DFT results

With r2SCAN, we obtain for B2 IrAl in #221 an average band velocity magnitude at E_F of 5.044 10⁵ m/s.
With PBE, we obtain for GaSb (gallium(III) antimonide) in #225 a theoretical band-gap energy of 0.00 eV. Experiment gives GaSb (sphalerite, F-43m) a band gap of 0.7 eV.
With GW (G0W0 from PBE), we obtain for NaSbSSe in R3m a theoretical band-gap energy of 1.37 eV.
With MACE-MPA-0 (machine-learned potential), we obtain for MgFeO₂ in #123 (remark: without LO-TO splitting) a maximum zone-center phonon frequency (no LO-TO splitting) of 621 cm-1.
Calculations on orthorhombic germanium(II) sulfide with rev-vdW-DF2 yield a conduction-band effective mass of 0.26 m_e.
With GW (G0W0 from PBE), we obtain for MgZnSe₂ in #156 (+2.4% biaxial strain in the (0001) plane) a theoretical band-gap energy of 2.43 eV.
With rev-vdW-DF2, we obtain for Al₄P₃Sb in #160 (+2% uniaxial strain along [0001], other dimensions held) (remark: doubtful: the gap is so narrow that the bands may be crossed or inverted) a theoretical band-gap energy of 0.13 eV.
Calculations on Ta₃CN₂ in #44 (Imm2 order with 50% unlike pairs) with revTPSS yield a near-Fermi-level density of states (DOS, window half-width ≈ 0.4 eV) of 0.395 states/eV per atom.